First-principles data

Ba2InSbO6 [Fm-3m] / SevenNet-0 (machine-learned potential) (remark: without LO-TO splitting) / highest zone-center phonon frequency: 706 cm⁻¹